Simulation summary

Crystal & Space group & Case & Method & N$_v$*K* for electrons (n = 10²⁰ cm⁻³, T = 600 K) & p-type Fermi surface complexity factor N$_v$*K* at 10²⁰ cm⁻³ and 600 K & two-signed S(600 K) [uV/K] \\
\hline
Hf1 S1 Te1 & P2/m & temperature: 600, doping: 20 & r²SCAN & 3.4 & 1.0 & 47 \\